Simulation summary

crystal	symmetry	system	functional	remark	E_f [eV]
ordered Sn0.375Ge0.0625Si0.5625	Cm	point defect V_Si× (site 7 of 9), 48-site supercell, all Δμ = 0 relative to the elemental phases	DFT-PBEsol	doubtful: a label or description may not fit the structure that was computed	-0.22
La2Rh4AuAs3	P-4m2	point defect V_Rh× (site 3 of 3), 30-site supercell, all Δμ = 0 relative to the elemental phases	DFT-PBEsol	-	-0.44
Ti2TaSb	P42/mmc	point defect Sb_Ta×, 32-site supercell, all Δμ = 0 relative to the elemental phases	r2SCAN+SOC	doubtful: it includes the strain energy of another functional's geometry	0.28
NbMoSSe3	Pmm2	point defect Mo_Nb× (next to 6 Se), 24-site supercell, all Δμ = 0 relative to the elemental phases	rVV10	-	0.54
Ni7Ge4	P-6m2	point defect V_Ge× (10-fold site), 33-atom supercell, Ni-rich conditions	DFT-PBEsol	-	0.48
Ag7Cu2	C2/m	point defect Cu_Ag× (site 2 of 4), 36-atom supercell, Cu-rich conditions	MACE-MPA-0 (machine-learned potential)	-	0.43
Rb2Na3Br5	C2/m	neutral Rb vacancy, 30-atom cell, from the pure elements	r2SCAN+rVV10	doubtful: it includes the strain energy of another functional's geometry	5.36
ordered Sn0.375Ge0.25Si0.375	P3m1	point defect V_Ge× (next to 4 Si), 32-site supercell, all Δμ = 0 relative to the elemental phases	DFT-PBEsol	doubtful: the cell's symmetry or starting geometry may have kept it from a lower structure	1.38